First-principles data

(11-20) rhombohedral Rb4BeP2 surface (R-3m), slab thickness = 8.6 Å | hybrid DFT (HSE06) | electron affinity (EA) 2.0 eV